{"compound": "defect complex of C_O and H near the interface of amorphous Al2O3 on amorphous InGaZnO4", "system": "1.2 Å from interface 1 on the amorphous InGaZnO4 side", "method": "HISS", "remark": "one site in one model; includes a wider rearrangement of the stack; an unsure charge correction; its depth differs with its charge; the passivant doesn't stay bonded at the defect; not checked against measurements", "reaction energy of passivation with H2 as the atomic reservoir, E_F at midgap of amorphous InGaZnO4 (negative if exothermic) [eV]": -1.48}
{"compound": "gaseous MnMe(CO)4", "system": "name: tetracarbonyl(methyl)manganese", "method": "binary-encounter-Bethe (BEB) theory on G0W0 levels//ωB97X-D3(BJ)", "remark": "not checked against measurements", "total electron impact ionisation cross-section at 70 eV [Å²]": 18.9, "total electron impact ionisation cross-section at 100 eV [Å²]": 19.3, "total electron impact ionisation cross-section at 200 eV [Å²]": 16.5, "total electron impact ionisation cross-section at 500 eV [Å²]": 10.4, "total electron impact ionisation cross-section at 1000 eV [Å²]": 6.49}
{"compound": "rutile (TiO2)", "system": "magnesium replacing titanium next to an oxygen vacancy defect, charge -1, spin 1/2, about C1 symmetry, nucleus: O with 3 Ti at 1.88 to 2.05 Å, 2.05 Å from the atom with the most spin, mean of 2 alike", "method": "r²SCAN on HSE06 geometries", "¹⁷O quadrupolar coupling constant C_Q [MHz]": 1.29, "integrated spin magnetization in the atom's Voronoi volume [electrons]": 0.010}
{"compound": "Ta on Hf's site near the interface of amorphous HfO2 on amorphous SiO2", "system": "0.1 Å into the amorphous HfO2 from interface 2, at a site bonded to 7 O", "method": "hybrid DFT (HSE06)", "remark": "one site in one model; includes a wider rearrangement of the stack; this method missed its lab check; includes rebonding", "mass-weighted structural difference between the equilibrium geometries in charge states +1 and -1 [amu^½ Å]": 18.4}
{"compound": "Pt(CH3)2(CO)2* scission to Pt(CH2)(CH3)(CO)2* + H* on Si-terminated PtSi (011) (axis convention b < a < c) precovered by 17.7 Pt nm⁻²", "system": "in-plane cell area 1.58 nm²", "method": "r²SCAN+rVV10//rev-vdW-DF2", "remark": "the same calculation in rev-vdW-DF2 missed its lab check on clean surfaces' barriers; the surface itself rearranges; only an estimate, as no saddle converged", "E_TS − E(gas-phase reactant) [eV]": -2.28}
{"compound": "dimerized Si(100) (2×1) with a single F chemisorbed on every dimer atom", "system": "one impact of a neutral 50 eV Ar atom, impinging normally, impact parameters 1.28 Å (F, 1.5 Å above the top) and 1.26 Å (Si, at the top), slab 0 K", "method": "PBEsol on r²SCAN geometries", "remark": "not checked against measurements; not converged with the k-mesh; one trajectory, not a mean", "E(relaxed slab) + E(departed species at rest) − E(initial slab) − E(free projectile) [eV]": 8.66}
{"compound": "the reaction Ir(MeCp)(chd)* → Ir(cyclo[CH2CHCHCHCHCH])(MeCp)* + H* on Ir(211) precovered with 5.5 H per nm²", "system": "1.82 nm² cell, chd: 1,3-cyclohexadiene", "method": "optB88-vdW//rev-vdW-DF2", "remark": "the same calculation in rev-vdW-DF2 missed its lab check on clean surfaces' barriers; an adsorbate's ring lies on the surface, and has nearly left its metal", "activation barrier relative to the adsorbed reactant [eV]": 0.56}
{"compound": "[Cu(NH3)3(H2O)3]³⁺ in aqueous solution", "system": "octahedrally coordinated, singlet spin state", "method": "ωB97M-V/SMD//B3LYP-D4 with no outer waters", "WBO_min(Cu–NH3)": 0.37, "highest Cu-NH3 Wiberg bond index": 0.42, "lowest Cu–OH2 Wiberg bond index": 0.06, "WBI_max(Cu–OH₂)": 0.22}